- underdense amorphous InGaZnO₄ of density 5.53 g/cm³, O atom (bonded to 2 Ga and 1 Zn; 3.21 Å from the defect) at an O vacancy (charge 0; the missing O was bonded to 1 In and 2 Ga; nearest metals Ga at 1.5 Å, In at 1.7 Å, Ga at 2.5 Å, Zn at 3.3 Å and In at 3.4 Å): r²SCAN (remark: such values missed their lab check; a learned potential made the glass) C_Q(¹⁷O) 6.03 MHz, EFG tensor asymmetry 0.20
- α-quartz SiO₂, P substituting for Si neighboring As substituting for Si (P_Si–As_Si), charge +1, spin 1/2, about C1 symmetry, nucleus: P with 4 O at 1.52 to 1.54 Å, part of the defect, 3.14 Å from the atom with the most spin: HSE (remark: this charge is never the stable one; the isotropic part lacks core polarization) weakest principal phosphorus-31 hyperfine coupling 6.11 MHz, ³¹P A-tensor principal component of second-largest magnitude -9.48 MHz, ³¹P principal hyperfine coupling constant (largest in magnitude) -10.4 MHz